Simulation summary

Sc$_{2}$In$_{2}$AlGaN$_{6}$ (space group Cm), 1 + 1 superlattice by DFT-r2SCAN (remark: doubtful: it includes the strain energy of another functional's geometry) → ΔH$_{f}$ -1.01 eV per atom
cubic lanthanum gallium oxide by DFT-PBEsol → ΔH$_{f}$ -2.76 eV per atom
Ta$_{3}$Ti$_{3}$BSi$_{2}$ (space group P-62m), 1 + 1 superlattice by DFT-PBE → ΔH$_{f}$ -0.56 eV per atom
MnPtTe2 (space group Pmma) by DFT-r2SCAN (remark: doubtful: it includes the strain energy of another functional's geometry) → ΔH$_{f}$ -0.19 eV per atom
ordered Sc$_{0.5}$In$_{0.5}$N (space group R-3m) by DFT (LDA) (remark: doubtful: it includes the strain energy of another functional's geometry) → ΔH$_{f}$ -1.16 eV per atom
MgVP$_{2}$ (space group P6$_{3}$/mmc) by DFT-PBE → ΔH$_{f}$ -0.52 eV per atom
YAlGe (space group Cmcm) by PET-OMAD-S (machine-learned potential) → ΔH$_{f}$ -0.72 eV per atom
gallium monoselenide, free-standing 2D crystal by rev-vdW-DF2 → ΔH$_{f}$ -0.51 eV per atom
Cu$_{2}$ZnSnSe$_{2}$S$_{2}$ (space group C2), 1 + 1 superlattice by DFT-PBEsol → ΔH$_{f}$ -0.42 eV per atom
ordered Mg$_{2}$Si$_{0.5}$Ge$_{0.5}$ (space group P4/mmm), 1 + 1 superlattice by DFT-PBE (remark: doubtful: it includes the strain energy of another functional's geometry) → ΔH$_{f}$ -0.21 eV per atom
HfSTe (space group P3m1) by rev-vdW-DF2 → ΔH$_{f}$ -1.38 eV per atom
HfGeZr$_{2}$O$_{8}$ (space group P1), 2 + 2 superlattice by SevenNet-l3i5 (machine-learned potential) → ΔH$_{f}$ -2.93 eV per atom
silver subfluoride (Ag$_{2}$F) by SCAN (remark: doubtful: it includes the strain energy of another functional's geometry) → ΔH$_{f}$ -0.83 eV per atom; vs lab value: formation enthalpy -210.7 kJ/mol (anti-CdI2 type, 298 K)
chromium disulfide (space group I-42d) by DFT-PBE → ΔH$_{f}$ -0.35 eV per atom
BaSrTiRuO$_{6}$ (space group P4mm), 1 + 1 superlattice by TPSS (remark: doubtful: it includes the strain energy of another functional's geometry) → ΔH$_{f}$ -2.50 eV per atom
NbVO$_{4}$ (space group Cmmm), 1 + 1 superlattice by DFT (LDA) (remark: doubtful: it includes the strain energy of another functional's geometry) → ΔH$_{f}$ -2.84 eV per atom
Hg2MgZnS4 (space group P3m1), 1 + 1 superlattice by optB88-vdW (remark: doubtful: it includes the strain energy of another functional's geometry) → ΔH$_{f}$ -0.70 eV per atom
NaLaTiSnO$_{6}$ (space group P4/mmm), 2 + 2 superlattice by DFT-PBE (remark: doubtful: it includes the strain energy of another functional's geometry) → ΔH$_{f}$ -2.52 eV per atom
ordered GeS$_{0.25}$Se$_{0.75}$ (space group Pm) by DFT (LDA) (remark: doubtful: it includes the strain energy of another functional's geometry) → ΔH$_{f}$ -0.24 eV per atom
NaAgCl$_{2}$ (space group P4/mmm), 1 + 1 superlattice by DFT-PBE (remark: doubtful: it includes the strain energy of another functional's geometry) → ΔH$_{f}$ -1.34 eV per atom
CuAuAgIn (space group P4/mmm), 1 + 1 superlattice by PET-MAD-S 1.6 (machine-learned potential) → ΔH$_{f}$ -0.03 eV per atom
HfZrSeSTe$_{2}$ (space group Pm), 2 + 2 superlattice by DFT (LDA) → ΔH$_{f}$ -1.25 eV per atom
Ba$_{2}$AsPBr$_{2}$ (space group P1), 3 + 3 superlattice by WC (remark: doubtful: it includes the strain energy of another functional's geometry) → ΔH$_{f}$ -1.14 eV per atom
ordered SnS$_{0.25}$Se$_{0.75}$ (space group Pm) by DFT (LDA) (remark: doubtful: it includes the strain energy of another functional's geometry) → ΔH$_{f}$ -0.44 eV per atom
D0a MoNi$_{3}$ by DFT-PBE (remark: doubtful: it includes the strain energy of another functional's geometry) → ΔH$_{f}$ -0.09 eV per atom
TaTiCN (space group P3m1) by PET-OMat-S (machine-learned potential) → ΔH$_{f}$ -0.84 eV per atom
TaVNb$_{2}$As$_{2}$P$_{2}$ (space group Pmn2$_{1}$), 2 + 2 superlattice by DFT-PBEsol → ΔH$_{f}$ -0.83 eV per atom
RbCuS2 (space group Cmcm) by DFT-PBEsol → ΔH$_{f}$ -0.57 eV per atom
LiBiTiSnO$_{6}$ (space group R3), 2 + 2 superlattice by DFT-PBEsol → ΔH$_{f}$ -2.05 eV per atom
ScInO$_{3}$ (space group P-3m1), 2 + 2 superlattice by MACE-MPA-0 (machine-learned potential) → ΔH$_{f}$ -2.55 eV per atom
FeNiSeTe (space group P3m1), 3 + 3 superlattice by DFT-PBE → ΔH$_{f}$ -0.08 eV per atom
Ga$_{3}$AlP$_{2}$SbAs (space group Cm), 3 + 3 superlattice by PET-OMat-S (machine-learned potential) → ΔH$_{f}$ -0.31 eV per atom